First-principles data

Task: estimate the SG4 result for SrScSb (I4/mmm, no. 139).
Answer: minimum optical phonon frequency ω_min at the Γ point (imaginary modes negative) 74.31 1/cm

Task: estimate the HISS result for ZnSiN2 (I-42d, no. 122) (under biaxial strain of +1% in the (110) plane).
Answer: minimum optical phonon frequency ω_min at the Γ point (imaginary modes negative) 192.5 1/cm

Task: estimate the r²SCAN result for BaCaBiTaO6 (R3, no. 146).
Answer: minimum optical phonon frequency ω_min at the Γ point (imaginary modes negative) 88.92 1/cm, mean electronic dielectric constant ε_∞ 4.873, direction-averaged n(0) 2.207 and n_e − n_o -0.067

Task: estimate the r²SCAN result for Al6AsP3Sb2 (P1).
Answer: minimum optical phonon frequency ω_min at the Γ point (imaginary modes negative) 74.42 1/cm

Q: What does PBEsol give for InB4NAs4 (R3m) (+2.4% biaxial strain in the (10-10) plane)?
A: The minimum optical phonon frequency ω_min at the Γ point (imaginary modes negative) is 64.34 1/cm.

Q: What does r²SCAN give for AlHI (Immm, no. 71) (lattice parameters set to InHI values) (remark: doubtful: it relaxed to a cell whose proportions differ from the given one's by over 8%)?
A: The minimum optical phonon frequency ω_min at the Γ point (imaginary modes negative) is -32.86 1/cm, the mean electronic dielectric constant ε_∞ is 5.234 and the direction-averaged n(0) is 2.288.

Q: What does PBEsol give for Na3YP2O8 (C2/m, no. 12)?
A: The minimum optical phonon frequency ω_min at the Γ point (imaginary modes negative) is 50.00 1/cm, the mean electronic dielectric constant ε_∞ is 2.751 and the direction-averaged n(0) is 1.659.

Q: What does PBEsol give for ordered Ga0.75Al0.25As0.5Sb0.5 (Pmm2, no. 25)?
A: The minimum optical phonon frequency ω_min at the Γ point (imaginary modes negative) is 46.54 1/cm.

Q: What does PET-OMat-S (machine-learned potential) give for chalcopyrite AgInSe2 (I-42d, no. 122)?
A: The minimum optical phonon frequency ω_min at the Γ point (imaginary modes negative) is 28.47 1/cm.

Task: estimate the r²SCAN result for V2MoN3 (R32).
Answer: minimum optical phonon frequency ω_min at the Γ point (imaginary modes negative) 313.0 1/cm

Q: What does PBEsol give for CsNO2 (C2, no. 5)?
A: The minimum optical phonon frequency ω_min at the Γ point (imaginary modes negative) is 61.07 1/cm, the mean electronic dielectric constant ε_∞ is 2.229 and the direction-averaged n(0) is 1.493.

Task: estimate the SevenNet-0 (machine-learned potential) result for Zr2AlN (R-3m, no. 166).
Answer: minimum optical phonon frequency ω_min at the Γ point (imaginary modes negative) 123.1 1/cm

Task: estimate the r2SCAN+D3(BJ) result for AlSeCl7 (P1, no. 1) (under 8 GPa pressure).
Answer: minimum optical phonon frequency ω_min at the Γ point (imaginary modes negative) 75.41 1/cm

Q: What does r²SCAN give for MnPd2Pb (Fm-3m) (+1.2% biaxial strain in the (001) plane)?
A: The minimum optical phonon frequency ω_min at the Γ point (imaginary modes negative) is 86.85 1/cm.

Q: What does GFN1-xTB (tight binding) give for 3C-SiC (F-43m) (-0.5% biaxial strain in the (111) plane)?
A: The minimum optical phonon frequency ω_min at the Γ point (imaginary modes negative) is 691.3 1/cm.

Task: estimate the r²SCAN result for LaScCu2 (P4/mmm) (on the lattice of LaScZn2).
Answer: minimum optical phonon frequency ω_min at the Γ point (imaginary modes negative) 59.27 1/cm